Computed values

Calculations on initially clean, unterminated 4H-SiC(112̄0) after adsorbing 29.8 nm⁻² of H (1.07 nm² supercell) with r2SCAN+rVV10 (remark: a rebuilt layer, which a real surface needn't reach; from a provisional projection) yield a mean ICOHP of the intact back bonds to C before the modification (surface Si bonded to 1 H of the added atoms) of -8.06 eV and a mean ICOHP of the intact back bonds to C after the modification (surface Si bonded to 1 H of the added atoms) of -7.12 eV.